Computed values

TaNb2Mo3Al2 (C2) / DFT-r2SCAN (remark: doubtful) / electrical resistivity at 300 K: 116.7 μΩ cm
RuPt (P4/nmm, no. 129) / DFT-PBEsol / electrical resistivity at 300 K: 8.7 μΩ cm
In2AuSn2 (P3m1, no. 156) / DFT-PBEsol / electrical resistivity at 300 K: 18.1 μΩ cm
BaLa3 (P4/mmm, no. 123) / DFT-PBEsol / electrical resistivity at 300 K: 78.0 μΩ cm
TiZn3Ga3 (R-3m) / DFT-PBEsol / electrical resistivity at 300 K: 15.9 μΩ cm
ScAgGaSn (Pmmm, no. 47) / DFT-r2SCAN / electrical resistivity at 300 K: 14.9 μΩ cm
Ba (Im-3m), -1.5% biaxial strain in the (001) plane / DFT-PBEsol / electrical resistivity at 300 K: 31.1 μΩ cm; vs observed: unstrained Ba (bcc, Im-3m): resistivity 36 μΩ cm (273 K)
LaLuSbTe (R3m, no. 160) / DFT-r2SCAN / electrical resistivity at 300 K: 22.4 μΩ cm
BaSrIrGa (R3m, no. 160) / DFT-r2SCAN (remark: doubtful) / electrical resistivity at 300 K: 83.1 μΩ cm
AlCu3 (P4/mmm, no. 123) / DFT-r2SCAN / electrical resistivity at 300 K: 4.1 μΩ cm
MgHfZn2 (Fm-3m, no. 225), constrained to the MgTiZn2 lattice / DFT-r2SCAN / electrical resistivity at 300 K: 10.8 μΩ cm
IrGe2 (Fm-3m, no. 225) / DFT-r2SCAN / electrical resistivity at 300 K: 22.3 μΩ cm
ScZr3Al2 (P-4m2) / DFT-PBEsol / electrical resistivity at 300 K: 69.5 μΩ cm
PdCu3 (P63/mmc, no. 194) / DFT-PBEsol / electrical resistivity at 300 K: 3.1 μΩ cm
HfTa2CN2 (Immm, no. 71) / DFT-r2SCAN / electrical resistivity at 300 K: 26.0 μΩ cm
Mo3W2Al (P4/mmm, no. 123) / DFT-PBEsol / electrical resistivity at 300 K: 44.2 μΩ cm
YNiCuZn (R3m, no. 160) / DFT-PBEsol / electrical resistivity at 300 K: 13.6 μΩ cm
Mo (Im-3m), +1.6% biaxial strain in the (111) plane / DFT-PBEsol / electrical resistivity at 300 K: 5.7 μΩ cm; vs observed: unstrained Mo (bcc, Im-3m): resistivity 5.2 μΩ cm (273 K)
TaW2MoAs4 (Pmm2, no. 25) / DFT-r2SCAN / electrical resistivity at 300 K: 25.3 μΩ cm
Sc2HfPd (P4/mmm) / DFT-r2SCAN / electrical resistivity at 300 K: 59.6 μΩ cm
Nb3Ru2Mo4 (P-3m1, no. 164) / DFT-PBEsol / electrical resistivity at 300 K: 39.4 μΩ cm
Pt2IrZn (Cmmm) / DFT-PBEsol / electrical resistivity at 300 K: 8.5 μΩ cm
TaV2CN2 (Cm, no. 8), constrained to the TaNb2CN2 lattice / DFT-PBEsol / electrical resistivity at 300 K: 74.6 μΩ cm
BaLuPd2P2 (P-3m1, no. 164), constrained to the BaLaPd2P2 lattice / DFT-r2SCAN / electrical resistivity at 300 K: 26.6 μΩ cm